Simulation summary

We ran r2SCAN+rVV10 on ZnSb (100) with a hexagonal YSi2 (10-10) overlayer and found that its shortest distance across is 2.41 Å and its interface dipole is -0.21 eV.
When P-3m1 TiTe2(0001) on P-3m1 CaMg2N2(0001) is calculated with r2SCAN+rVV10, the shortest distance across is 2.95 Å and the interface dipole is 1.59 eV.
We ran r2SCAN+rVV10 on La2O2Te (101) with a TiRe (100) overlayer and found that its shortest distance across is 1.98 Å and its interface dipole is 3.19 eV.